{"formula": "V4O3F5", "sg": "Imm2", "case": "substitutional titanium on the vanadium site (Ti_V) (next to 3 F and 3 O), 1 in 12", "xc": "HISS", "remark": "doubtful: the cells may be in different spin or electronic states, so their differences needn't come from the stated change", "calculated maximum gap around the Fermi energy [eV]": 1.577, "calculated gap between the highest occupied and lowest unoccupied levels [eV]": 1.577, "maximum local spin moment [Bohr magnetons]": 2.403}
{"formula": "intermetallic Ba4IrCuZn2", "sg": "P-6m2", "xc": "r²SCAN", "unit cell dimension a [Å]": 4.484, "c [Å]": 17.19, "volumetric mass density [g/cm^3]": 5.192, "mean nearest-neighbour (NN) spacing [Å]": 2.960, "minimum interatomic distance [Å]": 2.589}
{"formula": "intermetallic Ti2Ta2Ru3Cu", "sg": "R3m", "case": "substitutional platinum on the copper site (PtCu), 1 in 4", "xc": "r²SCAN", "unit cell dimension a [Å]": 4.396, "c [Å]": 21.70, "average bond length at the dopant site (8 nearest neighbors) [Å]": 2.738, "relative variation of the volume per atom [%]": 0.792}
{"formula": "barium calcium tin oxide BaCaSn2O6", "sg": "Pmn21", "case": "neutral tin vacancy (VSn), 40-atom cell", "xc": "optB88-vdW", "calculated maximum gap around the Fermi energy [eV]": 1.587, "calculated gap between the highest occupied and lowest unoccupied levels [eV]": 0.038}
{"formula": "intermetallic MgWPt2", "sg": "P4/mmm", "case": "substitutional silver on the magnesium site (AgMg), 1 in 8", "xc": "HSE", "average DOS within approximately ±0.4 eV of the Fermi level [states/eV per atom]": 0.380}
{"formula": "intermetallic V2FeGa", "sg": "Ama2", "case": "(110) surface, 3.7 Å film", "xc": "GGA-PBEsol", "work function φ [eV]": 4.4}
{"formula": "tantalum iridium silicide TaIrSi", "sg": "Pnma", "case": "(001) surface, 10.9 Å film", "xc": "HSE12s", "average DOS within approximately ±0.2 eV of the Fermi level [states/eV per atom]": 0.515}
{"formula": "SnGeSeTe", "sg": "Cm", "case": "substitutional phosphorus on the selenium site (PSe), 1 in 9", "xc": "r²SCAN", "remark": "doubtful: it includes the strain energy of another functional's geometry", "ΔE_sub [eV]": 0.9}
{"formula": "TaMo3S4Se4", "case": "N substituting for S (site 2 of 4) in a sheet, 1 in 12", "xc": "GFN1-xTB (tight binding)", "average DOS within approximately ±0.4 eV of the Fermi level [states/eV per atom]": 0.479}
{"formula": "SrNb2O6", "sg": "C2/m", "case": "N substituting for O (site 1 of 3), 1 in 18", "xc": "HSE", "calculated gap between the highest occupied and lowest unoccupied levels [eV]": 2.158, "total spin moment ms of the cell [Bohr magnetons]": 1, "maximum local spin moment [Bohr magnetons]": 0.543}
{"formula": "intermetallic CoPt2Ni", "sg": "I4/mmm", "xc": "GGA-PBEsol", "remark": "without LO-TO splitting", "ω_max(Γ) [1/cm]": 242}
{"formula": "intermetallic VFe6Ir", "sg": "P4/mmm", "case": "neutral iridium antisite on the iron site (Ir_Fe) (site 2 of 3), 32-atom cell", "xc": "GGA-PBEsol", "remark": "doubtful", "average DOS within approximately ±0.4 eV of the Fermi level [states/eV per atom]": 0.882, "spin polarization near EF [%]": -14.61, "total spin moment ms of the cell [Bohr magnetons]": 50.16, "maximum local spin moment [Bohr magnetons]": 2.553}
{"formula": "intermetallic WNi3", "sg": "P63/mmc", "case": "(0001) surface, 4.2 Å film", "xc": "SevenNet-0 (machine-learned potential)", "surface energy per unit area [J/m^2]": 2.2}
{"formula": "MgB2F8", "sg": "C2/m", "case": "neutral fluorine vacancy (VF) (site 1 of 3), 33-atom cell", "xc": "PBEsol+D3(BJ)", "total spin moment ms of the cell [Bohr magnetons]": 1, "maximum local spin moment [Bohr magnetons]": 0.271}
{"formula": "KZnP", "sg": "P-6m2", "case": "(11-20) surface, 8.1 Å film", "xc": "HSE", "ionization potential (IP) [eV]": 3.8}
{"formula": "intermetallic Zr5Ga3", "sg": "P63/mcm", "xc": "rMGGAC", "average DOS within approximately ±0.4 eV of the Fermi level [states/eV per atom]": 0.757}
{"formula": "Zn3Al2Si3N8", "sg": "Pm", "case": "substitutional oxygen on the nitrogen site (ON) (site 6 of 8), 1 in 16", "xc": "GGA-PBEsol", "ΔE_sub [eV]": -0.8}
{"formula": "silver indium zirconium telluride AgInZrTe3", "sg": "P21/m", "case": "(010) surface, 10.2 Å film", "xc": "HSE", "remark": "doubtful: it includes the strain energy of another functional's geometry", "surface energy per unit area [J/m^2]": 0.3}
{"formula": "Ge3N4", "sg": "I41/amd", "case": "substitutional bismuth on the germanium site (BiGe) (4-fold site), 1 in 12", "xc": "DD-r²SCANH", "calculated gap between the highest occupied and lowest unoccupied levels [eV]": 0.000}
{"formula": "titanium cobalt nickel silicide Ti2CoNiSi2", "sg": "Pmc21", "xc": "r²SCAN", "volumetric mass density [g/cm^3]": 5.792, "mean nearest-neighbour (NN) spacing [Å]": 2.378, "unit cell dimension a [Å]": 3.648, "b-axis lattice constant [Å]": 6.919, "c [Å]": 6.124, "average distance from Co to its 4 nearest neighbors [Å]": 2.287}
{"formula": "NiSeO4", "sg": "Cmcm", "case": "substitutional tellurium on the selenium site (TeSe), 1 in 6", "xc": "r²SCANh", "calculated maximum gap around the Fermi energy [eV]": 3.168, "calculated gap between the highest occupied and lowest unoccupied levels [eV]": 3.168, "total spin moment ms of the cell [Bohr magnetons]": 12, "maximum local spin moment [Bohr magnetons]": 1.747}
{"formula": "TaMoCo4", "sg": "C2/m", "case": "neutral Co-on-Mo antisite, 36-atom cell, from the pure elements", "xc": "PET-OMat-S (machine-learned potential)", "formation energy [eV]": 0.6}
{"formula": "hafnium niobium silicide HfNb2Si2", "sg": "P4/mbm", "case": "(100) surface, 3.4 Å film", "xc": "HSE", "calculated band-gap energy [eV]": 0.0}
{"formula": "VZrCN", "sg": "R-3m", "xc": "PBEsol+DMFT", "maximum long-time d-shell magnetic moment in the paramagnetic phase [Bohr magnetons]": 0.300, "max. d-shell μ_inst [Bohr magnetons]": 1.786, "QP mass enhancement": 1.327}